Simulation summary

Ag (space group Fm3̄m), N hopping between interstitial positions
functional: PBEsol + harmonic transition-state theory on rescaled r2SCAN geometries and vibrations
remark: the same calculation in r2SCAN missed its lab check on diffusivities
log₁₀ D (D in m²/s) at 100 °C: -14.7
log₁₀ D (D in m²/s) at 400 °C: -10.9
log₁₀ D (D in m²/s) at 800 °C: -9.2
apparent activation energy of the diffusion coefficient at 400 °C: 0.63 eV
log10 of the diffusion pre-exponential factor D0 (m²/s) at 400 °C: -6.3

added oxygen atom in amorphous W₆₄B₂₀N₁₆, ensemble average over cells, tunneling effects ignored
functional: PBEsol + harmonic transition-state theory on rescaled r2SCAN geometries and vibrations
remark: not checked against measurements; a most stable site has a host atom moved to another place, and a lower one may have been missed; an unconverged hop may be higher; for H in metallic glasses such barriers are mostly above the measured ones; a learned potential made the glass; may be off by several orders of magnitude
log10 diffusivity (m²/s, 25 °C): -45.7
log10 diffusivity (m²/s, 100 °C): -37.9
log10 diffusivity (m²/s, 400 °C): -24.0

Ta₄N₅ (tantalum nitride) (space group I4/m), F hopping between interstitial positions, kick-out path with F replacing lattice N, fastest axis [001]
functional: RPBE + harmonic transition-state theory on rescaled r2SCAN geometries and vibrations
remark: not checked against measurements; the barrier for three-dimensional diffusion is at rougher settings; one hop wasn't confirmed by a DFT saddle, so a barrier may be higher; most of the impurity would be trapped at vacancies, so a measured diffusivity would be lower
log₁₀ D (D in m²/s) at 100 °C: -40.5
log₁₀ D (D in m²/s) at 400 °C: -25.2
log₁₀ D (D in m²/s) at 800 °C: -18.1
apparent activation energy of the diffusion coefficient at 400 °C: 2.54 eV
log10 of the diffusion pre-exponential factor D0 (m²/s) at 400 °C: -6.1

ZrSi2 (space group Cmcm), Ar migration by the interstitial mechanism, at rest Ar takes a site of Si and pushes that atom out, in the fastest direction, along [100]
functional: RPBE + harmonic transition-state theory on rescaled r2SCAN geometries and vibrations
remark: not checked against measurements; the small cell strains the saddle, raising its energy; one saddle of the network is mostly a move of host atoms, with an assumed prefactor; most of the impurity would be trapped at vacancies, so a measured diffusivity would be lower; reaching this path from the most stable site may cost more
log₁₀ D (D in m²/s) at 100 °C: -16.5
log₁₀ D (D in m²/s) at 400 °C: -12.3
log₁₀ D (D in m²/s) at 800 °C: -10.4
apparent activation energy of the diffusion coefficient at 400 °C: 0.69 eV
log10 of the diffusion pre-exponential factor D0 (m²/s) at 400 °C: -7.1

TaSi₂ (tantalum silicide) (space group P6₂22), H hopping between interstitial positions, ∥ (001) plane, direction of lowest diffusivity, no quantum tunneling
functional: RPBE + harmonic transition-state theory on rescaled r2SCAN geometries and vibrations
remark: not checked against measurements
log₁₀ D (D in m²/s) at 100 °C: -12.5
log₁₀ D (D in m²/s) at 400 °C: -9.8
log₁₀ D (D in m²/s) at 800 °C: -8.5
apparent activation energy of the diffusion coefficient at 400 °C: 0.45 eV
log10 of the diffusion pre-exponential factor D0 (m²/s) at 400 °C: -6.4

MoSi2 (space group I4/mmm), F migration by the interstitial mechanism, in the slowest direction, along [001]
functional: r2SCAN+rVV10 + harmonic transition-state theory on rescaled r2SCAN geometries and vibrations
remark: not checked against measurements; most of the impurity would be trapped at vacancies, so a measured diffusivity would be lower
log₁₀ D (D in m²/s) at 100 °C: -16.6
log₁₀ D (D in m²/s) at 400 °C: -12.0
log₁₀ D (D in m²/s) at 800 °C: -9.9
apparent activation energy of the diffusion coefficient at 400 °C: 0.75 eV
log10 of the diffusion pre-exponential factor D0 (m²/s) at 400 °C: -6.4